Calculated properties

| Compound | Space group | System | Functional | Remark | Result |
|---|---|---|---|---|---|
| InAlAg2O4 | P2/m | - | SevenNet-0 (machine-learned potential) | - | bulk modulus 123 GPa |
| dinickel germanide | P4/nmm | +2% biaxial strain in the (001) plane | MACE-MPA-0 (machine-learned potential) | - | energy relative to the unstrained cell 6.924 meV/atom; mean in-plane stress, positive in tension 4.249 GPa |
| TlAgO2 | R-3m | +1.2% biaxial strain in the (11-20) plane | hybrid DFT (HSE06) | doubtful | theoretical smallest direct gap 0.658 eV |
| Sn4Cu3Au | P-3m1 | - | SCAN | - | density of states within about 0.2 eV of the Fermi level 0.308 states/eV per atom |
| Pt3TcO6 | Cmmm | - | PET-MAD-S 1.6 (machine-learned potential) | doubtful: it relaxed to a cell whose proportions differ from the given one's by over 8% | volume 11 Å³/atom |
| FeWMn6 | Amm2 | - | DFT-PBEsol | doubtful | energy of formation 0.1 eV/atom |
| NiCo3 | P-6m2 | at 8 GPa | DFT-PBEsol | doubtful: differences from other cells or methods may come from unequal k-meshes, smearings or other settings | magnetocrystalline anisotropy (positive for an easy axis) 0.009 meV/atom; magnetocrystalline anisotropy per volume (positive for an easy axis) 0.148 MJ/m³ |
| FeRuNaP2 | F222 | F222 order | PBEsol+DMFT | - | largest lasting moment of a d shell in the paramagnet 0.313 μB; largest instantaneous moment of a d shell 1.715 μB; mass enhancement of the quasiparticles 1.302 |
| Fe5Ge2Si | Fmmm | - | PET-OMat-S (machine-learned potential) | not the ground state | shear modulus (Hill average) 86.22 GPa; Young's modulus (Hill average) 228.7 GPa; highest zone-centre vibration of the computed cell 355.8 cm⁻¹; Poisson's ratio (Hill average) 0.326; longitudinal speed of sound in a polycrystal 6.335 km/s; transverse speed of sound in a polycrystal 3.219 km/s |
| RbNa2AgO2 | I4/mmm | - | DFT (r2SCAN) | doubtful | hole mass (harmonic mean over directions) 1.937 m_e |
| SrBaNaO6At | F-43m | - | PET-MAD-S 1.6 (machine-learned potential) | - | longitudinal speed of sound in a polycrystal 5.024 km/s; transverse speed of sound in a polycrystal 2.941 km/s; elastic Debye temperature 395.6 K |
| PbSn4 | P-3m1 | on the lattice of In4Pb | DFT-PBEsol | - | density of states within about 0.2 eV of the Fermi level 0.518 states/eV per atom |
| Rh4NiCu5 | P3m1 | - | DFT (LDA) | - | net moment 0.1 μB/atom |
| TiBi2CaO6 | R3 | - | DFT-PBEsol | - | energy of formation -2.2 eV/atom |
| MnCrSb2O8 | Cmmm | - | hybrid DFT (HSE06) | - | largest spin moment on one atom 3.770 μB |
| Bi4Cd5Sr | P-3m1 | -0.5% uniaxial strain along [11-20] | SevenNet-0 (machine-learned potential) | doubtful: the cells may differ in a second way, such as a distortion that only some of them made, so their differences needn't come from the stated change | energy relative to the unstrained cell -1.373 meV/atom; uniaxial stress, positive in tension 0.013 GPa |
| K2CrSe2 | Ibam | - | hybrid DFT (HSE06) | not the ground state; doubtful: it relaxed to a cell whose proportions differ from the given one's by over 8% | largest spin moment on one atom 3.661 μB |
| AgNi2RhMg4 | R-3m | - | hybrid DFT (HSE06) | doubtful: it includes the strain energy of another functional's geometry | energy of formation -0.3 eV/atom |
| C11H13ClN2O | P-1 | - | r2SCAN+D3(BJ) | doubtful | mean electron mass 5.13 m_e |
| TiZrHfO6 | I4mm | - | DFT (r2SCAN) | doubtful | mean electron mass 1.99 m_e |
| PbCoMgLi | F-43m | - | DFT-PBEsol | - | density 7.805 g/cm³; mean distance to the nearest neighbour 2.739 Å; lattice constant a 6.325 Å; mean distance from the Co site to its 8 nearest neighbours 2.739 Å |
| VNi2Te6 | C2/m | at 3 GPa | r2SCAN+D3(BJ) | - | volume 23 Å³/atom |
| Cd3BeMg2Te6 | P3m1 | - | PET-OMat-S (machine-learned potential) | - | energy of formation -0.5 eV/atom |
| In2Ca6O | Fm-3m | +1% biaxial strain in the (110) plane | DFT-PBEsol | - | density of states within about 0.2 eV of the Fermi level 1.063 states/eV per atom; energy relative to the unstrained cell 1.094 meV/atom; mean in-plane stress, positive in tension 0.768 GPa |